{"compound": "fluorite-type Ga2Pt", "method": "PBEsol with spin–orbit coupling", "critical temperature for superconductivity with Coulomb parameter μ* = 0.10 [K]": 2.6, "critical temperature for superconductivity with Coulomb parameter μ* = 0.16 [K]": 1.2}
{"compound": "orthorhombic yttrium oxytungstate", "space_group": "P212121, no. 19", "method": "r2SCAN", "remark": "signs depend on the cell's orientation", "r52^el [pm/V]": 0.05, "r41^el [pm/V]": 0.05, "r63^el [pm/V]": 0.05}